First-principles data

| Compound | Case | Theory | Remark | Stable charge across the gap of Si0.75Ge0.25 [e] |
|---|---|---|---|---|
| Si dangling bond (backed by three O) with Sb in place of the Si near the interface of SiO2 on Si0.75Ge0.25(001) strained to Si | at a depth of 3.6 Å in amorphous SiO2 from interface 2 | r²SCAN | one site in one model; shallow levels aren't counted | 0.00 |